At the GGA-PBE level, VFeCoZn (space group P-43m) shows a net magnetic moment μ of 0.00 μB/atom.